Calculated properties

| Crystal | System | Functional | Remark | Result |
|---|---|---|---|---|
| freestanding (100)-oriented tetragonal HfO2 (P42/nmc) thin film with a thickness of 8 cation layers | indexed with a = 3.6 Å, b = 3.6 Å, c = 5.2 Å, coverage of 2 H2O per 37 Å² on each surface | LDA on r2SCAN+rVV10 geometries | not checked against measurements; sensitive to the arrangement of H | absolute vacuum-level difference between the two surfaces 0.01 eV |
| freestanding (101)-oriented tetragonal ZrO2 (P42/nmc) thin film with a thickness of 5 cation layers | indexed with a = 3.6 Å, b = 3.6 Å, c = 5.2 Å, coverage of 4 H2O per 45 Å² on each surface | LDA on r2SCAN+rVV10 geometries | not checked against measurements; sensitive to the arrangement of H | absolute vacuum-level difference between the two surfaces 0.00 eV |
| a free-standing (110) film of 8 cation layers cut from polar orthorhombic (Pca21) Hf0.5Zr0.5O2 | polar axis c, Hf and Zr in alternate planes, with 1 HF taken up on each face per 37 Å² cell | r2SCAN+rVV10 | not checked against measurements; sensitive to the arrangement of H | absolute vacuum-level difference between the two surfaces 0.00 eV; shift in bulk-based ionization potential from the bare-slab value (averaged over both surfaces) 1.44 eV |
| isolated slab of 4 cation layers cleaved from bulk rutile TiO2 (P42/mnm) along the (110) plane | 2×1 surface unit cell, area 38 Å², HF adsorbed on both sides, 4 on each | LDA on r2SCAN+rVV10 geometries | not checked against measurements; some molecules are loosely bound and turn easily; sensitive to the arrangement of H | absolute vacuum-level difference between the two surfaces 0.00 eV |
| freestanding 6-cation-layer (100) slab cleaved from bulk C2/m β-Ga2O3 | indexed on a 12.2 × 3.0 × 5.8 Å cell, 2×1 cell, with 2 × (O replaced by NH) on each face per 35 Å² cell | LDA on r2SCAN+rVV10 geometries | not checked against measurements; sensitive to the arrangement of H | absolute vacuum-level difference between the two surfaces 0.00 eV |
| freestanding (111)-oriented cubic fluorite CeO2 (Fm-3m) film 5 cation layers thick | 3 H2O adsorbed on each surface per 51 Å² cell | PBEsol on r2SCAN+rVV10 geometries | not checked against measurements; sensitive to the arrangement of H | absolute vacuum-level difference between the two surfaces 0.42 eV |